First-principles data

compound, space group, case, method, calculated E_gap [eV]
W2CoPt, I4/mmm, "(100) surface, 3.8 Å film", HSE06, 0.00